compound  symmetry  system  method  remark  result  measured
C12H20CoN2O12  C2/m  at 2 GPa  hybrid DFT (HSE06)  -  highest spin magnetic moment among all atomic sites 2.758 μB  -
C6H18Cr2N12  R-3, rhombohedral  under uniaxial strain of +1.6% in the [1-100] direction  rVV10  -  highest spin magnetic moment among all atomic sites 2.666 μB; E_strain 0.178 meV per atom; longitudinal stress in uniaxial tension (+) or compression (−) 0.414 GPa  -
CuF3  C2/m, monoclinic  under +3% shear between [010] and [001]  HSE06+D3(BJ)  -  highest spin magnetic moment among all atomic sites 1.185 μB  -
CuCr4AlSe8  F-43m, cubic  under uniaxial strain of +1% in the [110] direction  DFT (LDA)  -  highest spin magnetic moment among all atomic sites 3.260 μB  -
C6H12CuN2O8  P-1, triclinic  -  EV93  -  highest spin magnetic moment among all atomic sites 0.624 μB  -
Ca3FeNb2O9  P-3m1, trigonal  pressure: 12 GPa  optB88-vdW  -  highest spin magnetic moment among all atomic sites 0.000 μB  -
C20H12N4NiS8  P-1, triclinic  pressure: 4 GPa  HSE06+D3(BJ)  doubtful: the run may have ended in a false, metastable or unconverged electronic or spin state  highest spin magnetic moment among all atomic sites 0.132 μB  -
Ruddlesden–Popper K2NiF4  -  -  AM05  not the ground state  highest spin magnetic moment among all atomic sites 1.670 μB  ordered moment = 2 μB (K2NiF4 type, for Ni)
ErPdO2  R-3m, rhombohedral  -  mBEEF  -  highest spin magnetic moment among all atomic sites 2.651 μB  -
Ag2Li2MoO4  C2/m, monoclinic  keeping the Na2Li2MoO4 lattice  DFT (PBEsol)  doubtful  highest spin magnetic moment among all atomic sites 0.384 μB  -
melilite-type Sr2MnGe2OS6  -  FM spin arrangement  HISS  -  highest spin magnetic moment among all atomic sites 4.477 μB  -
Rb2CoF6  Fm-3m, cubic  uniaxial ε_[001] = -3.6%, ε_⊥ = 0  DFT (r2SCAN)  -  highest spin magnetic moment among all atomic sites 3.463 μB; E_strain 2.264 meV per atom; longitudinal stress in uniaxial tension (+) or compression (−) -1.221 GPa  -